DFT results

compound; space group; method; binding energy Eb of the lowest-energy direct exciton [eV]; BSE refractive index at 589 nm
C₂HgN₂S₂; Cmce; G0W0+BSE; 0.463; 2.295